Computed values

r2SCAN gives the point defect $\mathrm{Au_{Pd}}$ in cubic PdNi$_{7}$ in Fm-3m (substituted fraction x = 1/4) a density of states within about 0.4 eV of the Fermi energy of 1.153 states/eV per atom and a maximum site-projected spin moment of 0.815 Bohr magnetons.
HSE06 gives Ta$_{6}$Co$_{7}$ mu phase(10-11) (8.2 Å thick layer) (remark: doubtful: it includes the strain energy of another functional's geometry) a γ$_{surf}$ of 3.31 J/m^2.
r2SCAN predicts that the point defect $\mathrm{Ce_{Zr}}$ in rock-salt zirconium monocarbide in Fm-3m (substituted fraction x = 1/16) has a lattice parameter along the a axis of 4.743 angstrom, a mean dopant–neighbour distance over the 6 closest atoms of 2.429 angstrom and a lattice volume change on a per-atom basis of 2.005 %.
r2SCAN predicts that Ge substituting for Si in Pt3Si in Pnma (1 in 8) has an energy of substitution of 1.03 eV.
r2SCAN+D3(BJ) gives rhombohedral Rb$_{4}$CdP$_{2}$ in R-3m a hole eff. mass (directional harmonic avg.) of 2.173 m_0.
HSE06 predicts that Al substituting for Si in LaCu2GeSi in I4mm (1 in 5) has a density of states within about 0.4 eV of the Fermi energy of 0.257 states/eV per atom.
PBEsol predicts that cubic K$_{2}$NaZnF$_{6}$ in Fm-3m has a VRH Poisson's ratio of 0.309, a longitudinal sound velocity v$_{l}$ (polycrystalline) of 4.658 km s⁻¹, a polycrystalline transverse sound velocity of 2.450 km s⁻¹ and a Debye temperature from elastic constants of 336.4 K.
r2SCAN+SOC gives tetragonal BaMg$_{2}$Si$_{2}$(1 0 0) in I4/mmm (6.9 Å thick layer) a work function of 3.47 eV.
r2SCAN predicts that orthorhombic K$_{2}$Pd$_{3}$Se$_{4}$ in Fmmm has a lattice parameter along the a axis of 6.364 angstrom, a lattice parameter b of 10.99 angstrom, a unit-cell parameter c of 13.35 angstrom, a crystal density of 5.075 g/cc, a mean NN distance of 2.706 angstrom and a minimum atomic pair distance r$_{min}$ of 2.465 angstrom.
PET-MAD-S 1.6 (machine-learned potential) gives Li substituting for Zn (site 3 of 3) in Sc4AuZn3 in P4/mmm (1 in 12) an energy of substitution of 0.91 eV.
r2SCAN+rVV10 gives the point defect $\mathrm{I_{Pb}}$ (q = 0) in orthorhombic cesium lead triiodide in Cmcm (30 atoms per supercell) (remark: doubtful: the cell, or its vacuum, may be too small for this result) a theoretical largest gap near E$_{F}$ of 1.484 eV.
PET-OMat-S (machine-learned potential) predicts that monoclinic LiAuP$_{2}$ in C2/m has a cell volume per atom of 19.7 Å3/atom.
PBEsol gives triclinic Pd$_{13}$Sn$_{2}$(0 0 1) in P-1 (15.4 Å thick layer) a work function of 4.82 eV.
WC gives cubic ordered Hf$_{0.5}$Zr$_{0.5}$Cr$_{2}$ in F-43m a density of states within about 0.4 eV of the Fermi energy of 0.813 states/eV per atom.
SevenNet-l3i5 (machine-learned potential) gives Co substituting for Pt in Sr5PtAg2 in P-1 (1 in 4) an energy of substitution of 2.99 eV.
PET-OMAD-S (machine-learned potential) gives rhombohedral SrCa$_{2}$MgAu$_{4}$ in R-3m a B$_{0}$ of 46 GPa.
WC gives monoclinic MgRuO$_{4}$(0 0 1) in P2$_{1}$/c (10.0 Å thick layer) a density of states within about 0.2 eV of the Fermi energy of 0.810 states/eV per atom.
PBEsol gives rhombohedral Co$_{3}$Al$_{3}$Si in R-3m a density of states within about 0.4 eV of the Fermi energy of 0.562 states/eV per atom, a spin polarisation near the Fermi level of -0.42 % and a maximum site-projected spin moment of 0.291 Bohr magnetons.
HSE12s predicts that MgTiPd in P4/nmm has a density of states within about 0.4 eV of the Fermi energy of 0.493 states/eV per atom.
r2SCAN gives Si substituting for Ru in RuB2 in Pmmn (25% Si) a density of states within about 0.4 eV of the Fermi energy of 0.316 states/eV per atom.
PBEsol predicts that the point defect $\mathrm{Co_{Pt}}$ in tetragonal Sr$_{2}$PtH$_{4}$ in I4/mmm (substituted fraction x = 1/5) (remark: doubtful: differences from other cells or methods may come from unequal k-meshes, smearings or other settings) has a maximum site-projected spin moment of 0.951 Bohr magnetons.
optB88-vdW gives monoclinic Pd$_{3}$Pt$_{3}$AlIn in C2/m a density of states within about 0.4 eV of the Fermi energy of 0.765 states/eV per atom, a Hill-averaged shear modulus G$_{H}$ of 56.39 GPa, a polycrystalline Young's modulus (Hill) of 153.3 GPa, a VRH Poisson's ratio of 0.359, a longitudinal sound velocity v$_{l}$ (polycrystalline) of 4.331 km s⁻¹ and a polycrystalline transverse sound velocity of 2.031 km s⁻¹.
r2SCAN gives orthorhombic CsRbBr$_{2}$F$_{2}$ in Cmcm a theoretical band-gap energy of 2.75 eV.
HLE17 predicts that the point defect $\mathrm{V_{Mo}}$ (q = 0) in cubic ZrNbMoIr in F-43m (32 atoms per supercell) has a density of states within about 0.4 eV of the Fermi energy of 0.692 states/eV per atom.
r2SCAN predicts that the point defect $\mathrm{Zn_{Ga}}$ in rhombohedral Sc$_{4}$PdAu$_{2}$Ga in R-3m (substituted fraction x = 1/4) has a lattice parameter along the a axis of 4.746 angstrom, a unit-cell parameter c of 23.22 angstrom, a mean dopant–neighbour distance over the 14 closest atoms of 3.075 angstrom and a lattice volume change on a per-atom basis of -0.101 %.
PBEsol predicts that the point defect $\mathrm{Na_{Li}}$ in cubic Rb$_{2}$LiCdF$_{6}$ in Fm-3m (substituted fraction x = 1/4) has a density of states within about 0.4 eV of the Fermi energy of 0.575 states/eV per atom.
r2SCAN+SOC predicts that the point defect $\mathrm{Hg_{Al}}$ (next to 5 Al and 6 Cu) in η2-AlCu (substituted fraction x = 1/15) has a density of states within about 0.4 eV of the Fermi energy of 0.191 states/eV per atom.
LDA gives an ultrathin sheet of monoclinic TiSn$_{4}$S$_{5}$Se$_{5}$ in Cm (layer count 2) (remark: doubtful: the gap is so narrow that the bands may be crossed or inverted) a theoretical min. direct gap of 0.440 eV.
r2SCAN+D3(BJ)-ATM predicts that trigonal LaAu$_{2}$ZnGa$_{2}$(11-20) in P-3m1 (6.6 Å thick layer) has a γ$_{surf}$ of 1.21 J/m^2.
HSE06 gives cubic CaHe$_{2}$ZrF$_{6}$(1 1 0) in Fm-3m (6.0 Å thick layer) a mean NN distance of 2.189 angstrom, a vertical distance between the film's topmost and bottommost nuclei of 6.017 angstrom and a minimum atomic pair distance r$_{min}$ of 1.901 angstrom.
HSE06 predicts that tetragonal BaRh$_{2}$P$_{2}$ in I4/mmm has a density of states within about 0.4 eV of the Fermi energy of 0.485 states/eV per atom.
HISS gives the point defect $\mathrm{Sn_{Ag}}$ (q = 0) (site 4 of 7) in orthorhombic ordered Ag$_{7}$Sn$_{0.5}$Ge$_{0.5}$ in Amm2 (32 atoms per supercell) a density of states within about 0.4 eV of the Fermi energy of 0.241 states/eV per atom.